DFT results

Q: What does transition-state theory on r²SCAN+rVV10 (no better than guessing on published processes) give for the initial uptake of Mo(C6H6)2 with no inhibitor on bare Mo(110) versus amorphous HfO2 with 6.7 OH per nm² (precursor at 10 Pa) (remark: this method missed its lab check on sticking probabilities; first steps on ideal surfaces, not a film's selectivity; one patch of a glass that a learned potential made; the limits are for a further step that takes 1 s or no time; this approach missed its lab check on selectivity; uptake on HfO2 is rough; uptake on Mo(110) may be too high)?
A: The lower bound on log10 of the ratio of uptake rates, Mo(110) to HfO₂, at 150 °C is 0.0 and the upper limit of the log10 uptake-rate ratio Mo(110)/HfO₂ at 150 °C is 10.9.